Calculated properties

crystal; space group; case; functional; remark; result
TaMoAs2; P-3m1; -; r²SCAN+SOC; -; calculated E_gap 0.0 eV
CaMgAu2; P4/mmm; (110) surface, 12.1 Å film; HSE; -; calculated E_gap 0.0 eV
SnSe; I4/mmm; (110)-oriented surface, film 12.1 angstroms in thickness; GGA-PBEsol; -; specific surface energy 0.2 J/m²
Al2SbBi; I-42d; (110) surface, 4.4 Å film; vdW-DF2; -; ionization potential (IP) 4.8 eV
Ir4CoAl5; P4/mmm; (101)-oriented surface, film 11.6 angstroms in thickness; GGA-PBEsol; -; magnetic moment per atom 0.0 μB/atom
La3GeN; P4/mbm; (100) surface, 3.5 Å film; GGA-PBEsol; -; workfunction 2.5 eV
BaRuZnP; P4/nmm; (100) surface, 7.9 Å film; optB88-vdW; -; workfunction 3.0 eV
Ti2TaSn; P4/mmm; -; PET-OMat-S (machine-learned potential); without LO-TO splitting; maximum zone-center phonon frequency (no LO-TO splitting) 242 1/cm
SrLaIr; P3m1; Y substituting for La, 1 in 9; vdW-DF-cx; -; average DOS within approximately ±0.4 eV of the Fermi level 0.490 states/eV per atom
Ag8Cu; -; (001) film, about 11 Å thick ({311} on the underlying cubic axes), with Zn for the outermost Ag; GGA-PBEsol; -; "⟨d_NN⟩ 2.671 Å; out-of-plane distance between the outermost atoms 8.747 Å; substituent–host nearest-neighbor distance in the film 2.647 Å"
Sc4RuCu2Ga; R-3m; -; GGA-PBEsol; -; average DOS within approximately ±0.4 eV of the Fermi level 0.606 states/eV per atom
La2PdZn; P2_1/m; neutral Pd vacancy, 32-atom cell, μ_i = μ_i(pure element); r²SCAN; -; defect formation energy 2.3 eV
Y8CTe3S3; R-3m; P substituting for S, 1 in 6; DFT-LDA; doubtful: it includes the strain energy of another functional's geometry; ΔE_sub 1.0 eV
Ag4SiCO6; Pm; -; HSE; doubtful: it includes the strain energy of another functional's geometry; ΔH_f -1.1 eV per atom
Mn2GeSe4; I-42m; (101) surface, 15.2 Å film; HSE; "not the ground state; doubtful: this k-mesh is coarse for a metal"; ionization potential (IP) 6.3 eV
NbWRuCo5; Pmm2; neutral Nb vacancy, 32-atom cell, μ_i = μ_i(pure element); r²SCAN+SOC; doubtful: it includes the strain energy of another functional's geometry; defect formation energy 4.2 eV
Y2RuFe3; P6_3/mmc; -; GGA-PBEsol; -; "cell parameter a 5.034 Å; lattice parameter c 8.548 Å; mass density 7.902 g cm⁻³; ⟨d_NN⟩ 2.661 Å; shortest nearest-neighbor distance 2.486 Å"
Ca2ZnNSb; P2_1/m; -; WC; -; ΔH_f -0.9 eV per atom
RhPt5Zn6; P2/m; neutral Zn vacancy (next to 6 Pt, 2 Rh and 4 Zn), 24-atom cell, μ_i = μ_i(pure element); r²SCAN; -; defect formation energy 2.2 eV
La8AgGa2; C2/m; (100) surface, 18.1 Å film; vdW-DF2; doubtful: it includes the strain energy of another functional's geometry; specific surface energy 0.9 J/m²
IrRh4; R-3m; -; PET-OMAD-S (machine-learned potential); -; "c44 178.4 GPa; ν_H 0.230; longitudinal wave velocity of the polycrystalline aggregate 6.135 km/s; S-wave velocity of the polycrystalline material 3.634 km/s; elastic Debye temperature θ_D 502.0 K"
SrGaAlSe4; P4/nbm; (100) surface, 15.3 Å film; HSE; -; calculated direct gap E_g,dir 3.084 eV
WFeIr6; P4/mmm; neutral Ir antisite on the Fe site, 32-atom supercell; r²SCAN; -; "average DOS within approximately ±0.4 eV of the Fermi level 0.613 states/eV per atom; spin polarization near E_F -1.27 %; total spin magnetic moment of the cell 3.381 μB; largest single-site spin moment (m_max) 3.463 μB"
In3GaNAs3; Cm; (010) surface, 10.1 Å film; HSE; -; calculated E_gap 1.0 eV
Rh5InAl4; P4/mmm; -; HSE; doubtful: it includes the strain energy of another functional's geometry; ΔH_f -1.2 eV per atom
Ti9ZnIn2; P4/mmm; neutral Ti vacancy (site 2 of 4), 24-atom supercell; GGA-PBEsol; -; average DOS within approximately ±0.4 eV of the Fermi level 1.279 states/eV per atom
Sc8Ta; I4/mmm; neutral Sc vacancy (next to 11 Sc and 1 Ta), Ta-rich limit, 27-atom supercell; r²SCAN+SOC; doubtful: it includes the strain energy of another functional's geometry; defect formation energy 1.9 eV
NbW4S10; Cm; sheet, 2 layers; r²SCAN+D3(BJ); -; calculated E_gap 0.0 eV
Y2InGaAl4; P4/mmm; -; HSEsol; -; average volume per atom 20 Å^3/atom
TiVPtSe6; Cm; sheet, 1 layer; HSE06+D3(BJ); doubtful: it includes the strain energy of another functional's geometry; ΔH_f -0.6 eV per atom
Hf2ZrRhAu2Al3; Amm2; neutral Hf antisite on the Al site (site 2 of 2), 36-atom cell, μ_i = μ_i(pure element); PET-OMat-S (machine-learned potential); -; defect formation energy 1.3 eV
FeIr6Pt; P4/mmm; -; PBEsol+DMFT; -; "largest long-lived d-shell local moment in the paramagnetic state 0.914 μB; largest unscreened (instantaneous) d-shell local moment 2.053 μB"